Computed values

r2SCAN gives the (131) surface of La3CS2 in C2/m a γ_surf of 0.64 J/m².

r2SCAN predicts that AuCrTe2 in R3m (remark: the magnetic order is undecided) has a net spin moment of 0.00 μ_B/atom.

r2SCAN predicts that Ti5Ga3B in P63/mcm has a √⟨v_F²⟩ of 2.00 10⁵ m/s, a plasma frequency ω_p along a of 1.43 eV, a plasma frequency ω_p along b of 1.43 eV and a plasma frequency for light polarized along c of 2.50 eV.

r²SCAN, harmonic gives Zr2AlN in P63/mmc (element: Al) a lowest optical phonon frequency ω_opt(Γ) in r2SCAN (< 0 if imaginary) of 78 cm^-1, a r2SCAN frequency of the highest-lying Γ phonon before the LO-TO correction of 512 cm^-1, a lowest cell-doubling phonon frequency (r2SCAN, negative if imaginary) of 50 cm^-1, a r²SCAN minimum phonon frequency (negative if imaginary, otherwise set to 0) of 0 cm^-1, a maximum phonon frequency (r2SCAN) of 525 cm^-1 and an average phonon frequency ⟨ω⟩ calculated with r2SCAN of 272 cm^-1.

r2SCAN gives NpBi3 in Pm-3m a largest atomic magnetic moment of 4.09 μB, a μ_0M of 0.00 T, a magnitude of the spin polarization at the Fermi level of 0.00 % and an energy change from FM to the most stable non-FM ordering of -24 meV per magnetic atom.

HSE06 predicts that KBrO4 in Pnma has a clamped-ion dielectric permittivity ε(∞) of 2.21, a lowest zone-centre optical mode frequency of 21 cm^-1 and a maximum phonon frequency ω_max at Γ (with NAC) of 974 cm^-1.

r²SCAN+rVV10 with the gap of G₀W₀@r²SCAN, with independent particles gives Cd4BeTe5 in I-4 (gap: G0W0) a largest principal value of the long-wavelength refractive index n_∞ of 2.64 and a WDD single-effective-oscillator energy E_o of 5.0 eV.

r2SCAN predicts that Ca3MoN4 in Pmn21 has an electronic contribution to the dielectric constant from r2SCAN of 4.97.